DFT results

CoPd$_3$Ge$_2$Si$_2$ in #6 / optB88-vdW / density of states within about 0.2 eV of the Fermi energy: 0.317 states/eV per atom
TiWVC$_2$ in #160, +3.6% biaxial (0001) strain at constant perpendicular cell length / r²SCAN / density of states within about 0.2 eV of the Fermi energy: 0.410 states/eV per atom / ΔE vs. the undeformed cell: 49.01 meV/atom / average in-plane normal stress (+ tensile, − compressive): 18.15 GPa
MnFePdNi$_5$ in #123, -0.8% isotropic strain within the (100) plane / GGA-PBEsol / density of states within about 0.2 eV of the Fermi energy: 0.705 states/eV per atom / spin polarisation of the electronic states near the Fermi level: -38.03 % / maximum spin magnetic moment on a single atom: 3.435 μ_B / ΔE vs. the undeformed cell: 1.365 meV/atom / average in-plane normal stress (+ tensile, − compressive): -2.375 GPa
β-manganese dioxide in #136 / vdW-DF (remark: not the ground state; doubtful) / density of states within about 0.2 eV of the Fermi energy: 0.161 states/eV per atom / spin polarisation of the electronic states near the Fermi level: 96.00 %
Nb$_3$AlN$_4$ in #221 / WC / density of states within about 0.2 eV of the Fermi energy: 0.533 states/eV per atom
TaMoIrCo$_5$ in #38 / DFT-LDA / density of states within about 0.2 eV of the Fermi energy: 0.968 states/eV per atom / maximum spin magnetic moment on a single atom: 0.000 μ_B
Zr2TaNbN4 in P-6m2 / GGA-PBEsol / density of states within about 0.2 eV of the Fermi energy: 0.369 states/eV per atom / G$_{Hill}$: 172.7 GPa / Young's modulus (Voigt–Reuss–Hill average): 435.8 GPa / c$_{11}$: 555.1 GPa / c$_{12}$: 190.2 GPa / c$_{13}$: 162.6 GPa
selenium (Se) in #51, +3% isotropic strain within the (001) plane / LDA (VWN) / density of states within about 0.2 eV of the Fermi energy: 0.514 states/eV per atom / average v$_F$: 9.400 10⁵ m/s
silicon carbide (SiC) in #8 / r²SCAN / density of states within about 0.2 eV of the Fermi energy: 0.133 states/eV per atom
PdNiGeSi in #31, -1% isotropic strain within the (100) plane / GGA-PBE / density of states within about 0.2 eV of the Fermi energy: 0.326 states/eV per atom / ΔE vs. the undeformed cell: 1.045 meV/atom / average in-plane normal stress (+ tensile, − compressive): -0.856 GPa
ordered Sn$_{0.5}$Si$_{0.5}$C in #25 / DFT-LDA / density of states within about 0.2 eV of the Fermi energy: 0.347 states/eV per atom / average v$_F$: 6.342 10⁵ m/s
NbS2, sheet, -1.5% uniaxial strain in its plane, at right angles to a shortest lattice vector / GGA-PBE / density of states within about 0.2 eV of the Fermi energy: 0.870 states/eV per atom / ΔE vs. the undeformed cell: 1.938 meV/atom / uniaxial membrane stress (negative in compression): -1.280 N/m
La$_2$TiScO$_6$ in #123 / GGA-PBEsol / density of states within about 0.2 eV of the Fermi energy: 0.396 states/eV per atom
ordered Zr$_{0.5}$Hf$_{0.5}$Si in #11 / WC / density of states within about 0.2 eV of the Fermi energy: 0.245 states/eV per atom
D022 vanadium trialuminide in #139 / GGA-PBEsol (remark: doubtful) / density of states within about 0.2 eV of the Fermi energy: 0.205 states/eV per atom
dhcp lanthanum, starting from the P63/mmc structure / r²SCAN / density of states within about 0.2 eV of the Fermi energy: 1.492 states/eV per atom / energy relative to bcc: -121.4 meV/atom
NbW in #67 / GGA-PBE / density of states within about 0.2 eV of the Fermi energy: 0.649 states/eV per atom
Au$_3$Sn in #187 / GGA-PBE / density of states within about 0.2 eV of the Fermi energy: 0.314 states/eV per atom / average v$_F$: 11.41 10⁵ m/s
yttrium monochloride (YCl) in #164 / r2SCAN+D3(BJ) / density of states within about 0.2 eV of the Fermi energy: 1.360 states/eV per atom / average v$_F$: 2.041 10⁵ m/s
ordered Sn$_{0.5}$Ge$_{0.4}$Si$_{0.1}$ in #8, ε = +3% along [010], all other strain components zero / GGA-PBEsol / density of states within about 0.2 eV of the Fermi energy: 0.089 states/eV per atom / ΔE vs. the undeformed cell: 6.785 meV/atom / σ$_{uniaxial}$ (tensile > 0): 2.638 GPa
AlMoCo$_6$ in #123 / GGA-PBEsol / density of states within about 0.2 eV of the Fermi energy: 1.146 states/eV per atom / spin polarisation of the electronic states near the Fermi level: -17.75 % / maximum spin magnetic moment on a single atom: 0.321 μ_B
LiRhZn2 in Fm-3m / GGA-PBEsol / density of states within about 0.2 eV of the Fermi energy: 0.311 states/eV per atom / average v$_F$: 8.687 10⁵ m/s / G$_{Hill}$: 40.14 GPa / Young's modulus (Voigt–Reuss–Hill average): 108.2 GPa / c$_{11}$: 135.2 GPa / c$_{12}$: 110.8 GPa
TaNbCo6 in P4/mmm, at 16 GPa / GGA-PBEsol / density of states within about 0.2 eV of the Fermi energy: 0.826 states/eV per atom
L21 TiCo$_2$Sn / DFT-LDA (remark: doubtful) / density of states within about 0.2 eV of the Fermi energy: 0.747 states/eV per atom
B2 IrAl in Pm-3m / SCAN (remark: doubtful) / density of states within about 0.2 eV of the Fermi energy: 0.181 states/eV per atom
ordered PtSSe$_{0.5}$Te$_{0.5}$ in #156 / WC / density of states within about 0.2 eV of the Fermi energy: 0.611 states/eV per atom
TiNbN$_2$ in #166 / GGA-PBEsol / density of states within about 0.2 eV of the Fermi energy: 0.418 states/eV per atom / average v$_F$: 7.406 10⁵ m/s / energy relative to the Pmm2 phase: -122.8 meV/atom
ordered TiTa$_{0.5}$Nb$_{0.5}$N$_2$ in #25 / rVV10 / density of states within about 0.2 eV of the Fermi energy: 0.424 states/eV per atom
Sc2Hf3C4P in R3m / GGA-PBEsol / density of states within about 0.2 eV of the Fermi energy: 0.261 states/eV per atom
ordered CuGa$_{1.5}$Al$_{1.5}$ in #115, in the unit cell of Ag$_2$Ga$_3$Al$_3$ / GGA-PBEsol / density of states within about 0.2 eV of the Fermi energy: 0.371 states/eV per atom
LuNi2 Laves phase in Fd-3m / r²SCAN / density of states within about 0.2 eV of the Fermi energy: 0.616 states/eV per atom
ScTaGe4 in F222, -0.8% uniaxial strain along [100] / GGA-PBE / density of states within about 0.2 eV of the Fermi energy: 0.352 states/eV per atom / ΔE vs. the undeformed cell: 0.759 meV/atom / σ$_{uniaxial}$ (tensile > 0): -1.705 GPa